Calculated properties

## TiMo2S4 (010) (C2/m), film thickness 4.7 Å
LDA results
work function: 4.83 eV

## Nb4CN3 (Fmm2), neutral Nb vacancy (next to 2 C and 4 N), 24-atom cell
PBEsol results
mean outward shift of the defect site's first shell of neighbours: 0.107 Å
largest shift of a host atom: 0.142 Å

## Ag2MnSiO4 (P-3m1), with +3% equibiaxial strain parallel to (0001) in the ordered crystal's frame
r2SCAN+rVV10 results
density of states within about 0.4 eV of the Fermi level: 0.219 states/eV per atom
spin polarisation near the Fermi level: -35.79 %
largest spin moment on one atom: 2.825 μB

## zinc-blende SiSn (110), d_slab = 4.3 Å, hydrogen termination
HSE06@PBE results
ionization energy: 5.34 eV

## Sn3GeS4Se4, freestanding sheet
HSEsol results
calculated band gap: 1.26 eV

## double perovskite Cs2AgInBr6
RPBE results
energy of formation: -1.43 eV/atom

## NiRu (P4/mmm), (110) surface, 9.0 Å film
PBEsol results
density of states within about 0.2 eV of the Fermi level: 1.532 states/eV per atom

## NaMnP (P4/nmm), (100) surface, 9.3 Å film
PBE results
net moment: 0.62 μB/atom

## Sr4Hf2ZrTiO12 (P4/m)
MACE-MPA-0 (machine-learned potential) results
energy of formation: -3.44 eV/atom

## Cd2SSe (R3m), P_Se (site 2 of 2), with 12.5% phosphorus
LDA results
remark: doubtful: the moment doesn't fit the electron count, so bands are partly filled on this k-mesh
net spin moment of the cell: 0.556 μB
largest spin moment on one atom: 0.131 μB

## Ti (Fm-3m)
AM05 results
density of states within about 0.4 eV of the Fermi level: 1.704 states/eV per atom

## CaCO, (100)-oriented film, ~9 Å thick, outermost C replaced by Ge
PBE results
work function: 3.99 eV